Calculated properties

wurtzite aluminum nitride (P6_3mc, #186), P_Al, charge -3, spin 1/2, about C1 symmetry, nucleus: Al with 4 N at 1.86 to 1.96 Å and 1 P at 2.43 Å, 2.43 Å from the atom with the most spin / PBEsol on HSE06 geometries (remark: this charge is never the stable one; the isotropic part lacks core polarization) / isotropic component of the aluminum-27 hyperfine interaction: 41.7 MHz / axial hyperfine coupling constant b of ²⁷Al with A∥ = a + 2b: 8.44 MHz
alpha-alumina, (F_O + H_i) complex, charge +1, spin 1/2, about C1 symmetry, nucleus: Al with 5 O at 1.86 to 1.95 Å, 1 H at 1.93 Å and 1 F at 2.03 Å, 1.93 Å from the atom with the most spin / DD-PBE0 on HSE06 geometries (remark: this charge is never the stable one; the isotropic part lacks core polarization) / isotropic component of the aluminum-27 hyperfine interaction: -22.1 MHz / axial hyperfine coupling constant b of ²⁷Al with A∥ = a + 2b: 3.90 MHz